Q: What does GGA-PBEsol give for W substituting for Mo (site 3 of 4) in TaMo4Se10 [P1] (1 in 8)?
A: The density of states within about 0.4 eV of the Fermi level is 0.355 states/eV per atom.

Q: What does r²SCAN give for neutral As_Cu (4-fold site) in Ba₂MgCu₃As₄ [P-4m2] (30-atom cell)?
A: The density of states within about 0.4 eV of the Fermi level is 0.234 states/eV per atom.

Q: What does HSE give for a neutral Ag vacancy (next to 10 Ag and 2 Rh) in RhAg8 [I4/mmm] (27-atom cell)?
A: The density of states within about 0.4 eV of the Fermi level is 0.337 states/eV per atom.

Q: What does HSE give for a neutral Mo vacancy in W3MoN4 [Pmn21] (32-atom cell)?
A: The density of states within about 0.4 eV of the Fermi level is 0.367 states/eV per atom.

Task: estimate the r²SCAN result for Au substituting for Ir in VIr3 [Pm-3m] (1 in 24).
Answer: density of states within about 0.4 eV of the Fermi level 0.660 states/eV per atom

Task: estimate the optB86b-vdW result for Ni substituting for Cu in Rh3CuAl4 [Pmmm] (1 in 4).
Answer: density of states within about 0.4 eV of the Fermi level 0.386 states/eV per atom

Q: What does r²SCAN give for Zr₂In [P6₃/mmc]?
A: The density of states within about 0.4 eV of the Fermi level is 0.968 states/eV per atom.

Task: estimate the r²SCAN+D3(BJ) result for In substituting for Ge in BaMgAgGe2 [I-4m2] (1 in 18).
Answer: density of states within about 0.4 eV of the Fermi level 0.265 states/eV per atom

Q: What does r²SCAN+SOC give for neutral Au_In (4-fold site) in In₂CuAu₃Sn₃ [P3m1] (36-atom cell)?
A: The density of states within about 0.4 eV of the Fermi level is 0.344 states/eV per atom.

Task: estimate the BEEF-vdW result for a neutral Si-on-Ru antisite in RuCo3Ge3Si [R3] (32-atom cell).
Answer: density of states within about 0.4 eV of the Fermi level 0.516 states/eV per atom, net spin moment of the cell 0.002 μB and largest spin moment on one atom 0.001 μB

Task: estimate the vdW-DF2 result for IrSn₂Pb₂ [Pnc2].
Answer: density of states within about 0.4 eV of the Fermi level 0.601 states/eV per atom

Q: What does GGA-PBEsol give for neutral Vac_Ti (14-fold site) in Ti₆Al₂P [P-62m] (54-atom cell)?
A: The density of states within about 0.4 eV of the Fermi level is 1.003 states/eV per atom.

Q: What does WC give for RhPt₄Cu₇ [P-3m1]?
A: The density of states within about 0.4 eV of the Fermi level is 0.575 states/eV per atom.

Task: estimate the TM result for Ti₃PtC₂ [P6₃/mmc].
Answer: density of states within about 0.4 eV of the Fermi level 0.544 states/eV per atom

Q: What does HISS give for W_Nb (site 3 of 4) in Nb₂CN [P3m1] (25% W)?
A: The density of states within about 0.4 eV of the Fermi level is 0.285 states/eV per atom.

Q: What does r²SCAN give for Ru₉Ir₇ [P3m1]?
A: The density of states within about 0.4 eV of the Fermi level is 0.893 states/eV per atom.

Task: estimate the mBEEF result for Ru_Co in RhCoAl₂ [Fm-3m] (1 in 8).
Answer: density of states within about 0.4 eV of the Fermi level 0.297 states/eV per atom

Q: What does rVV10 give for Te_Sn in tetragonal tin(II) oxide (1 in 16)?
A: The density of states within about 0.4 eV of the Fermi level is 0.070 states/eV per atom.

Q: What does vdW-DF give for Ca₄Au₅In [P4/mmm]?
A: The density of states within about 0.4 eV of the Fermi level is 0.544 states/eV per atom.

Task: estimate the WC result for Nb₅Si₂P [Fmmm].
Answer: density of states within about 0.4 eV of the Fermi level 0.525 states/eV per atom

Q: What does r²SCAN+D3(BJ)-ATM+SOC give for φ-AgIn₂ [I4/mcm] (remark: doubtful)?
A: The density of states within about 0.4 eV of the Fermi level is 0.345 states/eV per atom.

Task: estimate the HSE result for neutral Al_Cr in ZrCr₂Al₄ [I4/mmm] (28-atom cell).
Answer: density of states within about 0.4 eV of the Fermi level 0.451 states/eV per atom

Q: What does r²SCAN+rVV10 give for Sn substituting for In in MnAu5In [P4/mmm] (1 in 4)?
A: The density of states within about 0.4 eV of the Fermi level is 0.368 states/eV per atom, the spin polarisation near the Fermi level is -16.93 %, the net spin moment of the cell is 18.39 μB and the largest spin moment on one atom is 4.466 μB.

Task: estimate the DFT-LDA result for neutral Vac_Hf in HfRuRhIn [F-43m] (32-atom cell).
Answer: density of states within about 0.4 eV of the Fermi level 0.449 states/eV per atom

Task: estimate the OFR2 result for Hf₃S₅Te [P3m1] (remark: doubtful).
Answer: density of states within about 0.4 eV of the Fermi level 0.191 states/eV per atom

Task: estimate the r²SCAN result for Bi_As (3-fold site) in Ca₃Cu₂Mn₂As₄ [P-3m1] (1 in 12).
Answer: density of states within about 0.4 eV of the Fermi level 0.173 states/eV per atom, net spin moment of the cell 0.026 μB and largest spin moment on one atom 4.181 μB

Task: estimate the N12 result for Sc substituting for Cu in Pt7Cu [Fm-3m] (1 in 4) (remark: doubtful).
Answer: density of states within about 0.4 eV of the Fermi level 1.102 states/eV per atom

Q: What does HISS give for Si substituting for Al (site 3 of 3) in MnCo3Al2 [P-3m1] (1 in 12)?
A: The density of states within about 0.4 eV of the Fermi level is 0.304 states/eV per atom, the spin polarisation near the Fermi level is -28.33 %, the net spin moment of the cell is 45.68 μB and the largest spin moment on one atom is 3.798 μB.

Task: estimate the r²SCAN result for Zn_Sn in SrCaNi₄Sn₂ [P-6m2] (25% Zn).
Answer: density of states within about 0.4 eV of the Fermi level 0.617 states/eV per atom

Q: What does GGA-PBEsol give for neutral Cᵢ in ZrPtIn₅ [P4/mmm] (28-atom cell)?
A: The density of states within about 0.4 eV of the Fermi level is 0.413 states/eV per atom.

Q: What does GGA-PBEsol give for Rh_Co in FeCoAs [P31m] (1 in 9)?
A: The density of states within about 0.4 eV of the Fermi level is 0.815 states/eV per atom, the spin polarisation near the Fermi level is -60.29 %, the net spin moment of the cell is 19.48 μB and the largest spin moment on one atom is 2.138 μB.

Task: estimate the r²SCAN+D3(BJ)-ATM result for CaPd₂Ga₃ [P6/mmm].
Answer: density of states within about 0.4 eV of the Fermi level 0.406 states/eV per atom